First-principles data

Task: estimate the PBEsol result for ScCaAs (I4/mmm, #139).
Answer: mean surface energy of the equilibrium shape 0.78 J/m², share of the equilibrium shape on its main form of face 43 %, flatness of the equilibrium shape 1.696, elongation of the equilibrium shape 1, sphericity of the equilibrium shape 0.87 and formation energy of a 5 nm particle -0.843 eV per atom

Task: estimate the r2SCAN result for GaZr2Y (P4/mmm, #123) (remark: with most of the surface rearranged).
Answer: mean surface energy of the equilibrium shape 1.37 J/m², share of the equilibrium shape on its main form of face 27 %, flatness of the equilibrium shape 1.08, elongation of the equilibrium shape 1, sphericity of the equilibrium shape 0.97 and formation energy of a 5 nm particle 0.013 eV per atom

Task: estimate the r2SCAN+rVV10 result for HgV2O6 (Pbcn).
Answer: mean surface energy of the equilibrium shape 0.70 J/m², share of the equilibrium shape on its main form of face 30 %, flatness of the equilibrium shape 1.5, elongation of the equilibrium shape 1.11, sphericity of the equilibrium shape 0.90 and formation energy of a 5 nm particle -2.012 eV per atom

Task: estimate the PBEsol result for Ti2ScN3 (P-3m1, #164).
Answer: mean surface energy of the equilibrium shape 1.473 J/m², share of the equilibrium shape on its main form of face 100 %, flatness of the equilibrium shape 1, elongation of the equilibrium shape 1, sphericity of the equilibrium shape 0.81 and formation energy of a 5 nm particle -1.846 eV per atom

Q: What does r2SCAN give for Hg2GeSe4 (I-4, #82) (remark: with most of the surface rearranged)?
A: The mean surface energy of the equilibrium shape is 0.32 J/m², the flatness of the equilibrium shape is 1.29, the elongation of the equilibrium shape is 1, the sphericity of the equilibrium shape is 0.939 and the formation energy of a 5 nm particle is -0.224 eV per atom.

Q: What does r2SCAN give for ordered HgSe0.75S0.25 (P-4m2, #115) (face: (0 0 1))?
A: The mean surface energy of the equilibrium shape is 0.15 J/m², the share of the equilibrium shape on its main form of face is 64 %, the flatness of the equilibrium shape is 1.02, the elongation of the equilibrium shape is 1, the formation energy of a 5 nm particle is -0.202 eV per atom and the share of the equilibrium shape on {001} is 32.7 %.

Task: estimate the PBEsol result for Zr3NbC4 (R-3m).
Answer: mean surface energy of the equilibrium shape 1.685 J/m², share of the equilibrium shape on its main form of face 100 %, flatness of the equilibrium shape 1, elongation of the equilibrium shape 1, sphericity of the equilibrium shape 0.81 and formation energy of a 5 nm particle -0.665 eV per atom

Q: What does r2SCAN give for Al2WV3C2 (P63/mmc, #194)?
A: The mean surface energy of the equilibrium shape is 2.49 J/m², the share of the equilibrium shape on its main form of face is 46 %, the flatness of the equilibrium shape is 1, the elongation of the equilibrium shape is 1.16, the sphericity of the equilibrium shape is 0.93 and the formation energy of a 5 nm particle is -0.225 eV per atom.

Task: estimate the r2SCAN result for AlCo3Fe2 (P-3m1, #164).
Answer: mean surface energy of the equilibrium shape 2.724 J/m², flatness of the equilibrium shape 1.02, elongation of the equilibrium shape 1, sphericity of the equilibrium shape 0.95 and formation energy of a 5 nm particle -0.093 eV per atom

Q: What does r2SCAN+rVV10 give for Zn2HgMgSe4 (I-4, #82)?
A: The mean surface energy of the equilibrium shape is 0.50 J/m², the share of the equilibrium shape on its main form of face is 66 %, the flatness of the equilibrium shape is 1.011, the elongation of the equilibrium shape is 1, the sphericity of the equilibrium shape is 0.90 and the formation energy of a 5 nm particle is -0.720 eV per atom.

Task: estimate the r2SCAN+rVV10 result for SnV2O6 (P42/mnm).
Answer: mean surface energy of the equilibrium shape 1.14 J/m², share of the equilibrium shape on its main form of face 56 %, flatness of the equilibrium shape 1, elongation of the equilibrium shape 1.657 and formation energy of a 5 nm particle -2.311 eV per atom

Q: What does r2SCAN give for Hf2Y2N3 (R-3m, #166)?
A: The mean surface energy of the equilibrium shape is 1.239 J/m², the share of the equilibrium shape on its main form of face is 46 %, the elongation of the equilibrium shape is 1.1, the sphericity of the equilibrium shape is 0.86 and the formation energy of a 5 nm particle is -1.430 eV per atom.

Q: What does r2SCAN give for VTaO4 (I41md, #109)?
A: The mean surface energy of the equilibrium shape is 1.18 J/m² and the flatness of the equilibrium shape is 1.

Q: What does r2SCAN+rVV10 give for Ge3TeSe2 (P-3m1)?
A: The mean surface energy of the equilibrium shape is 0.252 J/m², the share of the equilibrium shape on its main form of face is 54 %, the flatness of the equilibrium shape is 2.4, the elongation of the equilibrium shape is 1, the sphericity of the equilibrium shape is 0.79 and the formation energy of a 5 nm particle is -0.103 eV per atom.

Q: What does r2SCAN+rVV10 give for Nb5Mo (C2/m)?
A: The mean surface energy of the equilibrium shape is 2.74 J/m², the flatness of the equilibrium shape is 1.01, the elongation of the equilibrium shape is 1.01, the sphericity of the equilibrium shape is 0.95 and the formation energy of a 5 nm particle is 0.333 eV per atom.

Q: What does r2SCAN give for RuMnSr3O7 (Cmcm, #63)?
A: The mean surface energy of the equilibrium shape is 0.937 J/m², the share of the equilibrium shape on its main form of face is 42 %, the flatness of the equilibrium shape is 1.42, the elongation of the equilibrium shape is 1.03, the sphericity of the equilibrium shape is 0.86 and the formation energy of a 5 nm particle is -2.360 eV per atom.

Q: What does r2SCAN give for Ir4MgSc3 (Im-3m, #229)?
A: The mean surface energy of the equilibrium shape is 2.23 J/m², the flatness of the equilibrium shape is 1, the elongation of the equilibrium shape is 1, the sphericity of the equilibrium shape is 0.97 and the formation energy of a 5 nm particle is -0.684 eV per atom.

Task: estimate the r2SCAN result for Co2Fe2Ge (R-3m, #166).
Answer: mean surface energy of the equilibrium shape 2.19 J/m², flatness of the equilibrium shape 1.03, elongation of the equilibrium shape 1, sphericity of the equilibrium shape 0.95 and formation energy of a 5 nm particle 0.026 eV per atom

Task: estimate the r2SCAN result for AlZn2LiSe4 (I-42m, #121).
Answer: mean surface energy of the equilibrium shape 0.50 J/m², share of the equilibrium shape on its main form of face 44 %, flatness of the equilibrium shape 1, elongation of the equilibrium shape 1.04, sphericity of the equilibrium shape 0.936 and formation energy of a 5 nm particle -0.962 eV per atom

Q: What does r2SCAN+rVV10 give for TaHfB3 (Cmcm, #63)?
A: The mean surface energy of the equilibrium shape is 2.88 J/m², the share of the equilibrium shape on its main form of face is 41 %, the flatness of the equilibrium shape is 1.07, the elongation of the equilibrium shape is 1.03, the sphericity of the equilibrium shape is 0.92 and the formation energy of a 5 nm particle is -0.590 eV per atom.

Task: estimate the r2SCAN result for La5Te4I (R-3m, #166).
Answer: mean surface energy of the equilibrium shape 0.44 J/m², flatness of the equilibrium shape 1.347, elongation of the equilibrium shape 1, sphericity of the equilibrium shape 0.85 and formation energy of a 5 nm particle -1.559 eV per atom

Task: estimate the r2SCAN result for SnTaTi2 (Fm-3m, #225).
Answer: mean surface energy of the equilibrium shape 1.88 J/m², flatness of the equilibrium shape 1, elongation of the equilibrium shape 1, sphericity of the equilibrium shape 0.96 and formation energy of a 5 nm particle 0.047 eV per atom

Task: estimate the PBEsol result for Bi2OsTi4 (I4/mcm, #140).
Answer: mean surface energy of the equilibrium shape 1.29 J/m², share of the equilibrium shape on its main form of face 47.5 %, flatness of the equilibrium shape 1, elongation of the equilibrium shape 1.31, sphericity of the equilibrium shape 0.92 and formation energy of a 5 nm particle -0.113 eV per atom

Q: What does r2SCAN+rVV10 give for Mg2Cu3Zn (P-3m1)?
A: The mean surface energy of the equilibrium shape is 1.302 J/m², the flatness of the equilibrium shape is 1.08, the elongation of the equilibrium shape is 1, the sphericity of the equilibrium shape is 0.94 and the formation energy of a 5 nm particle is 0.087 eV per atom.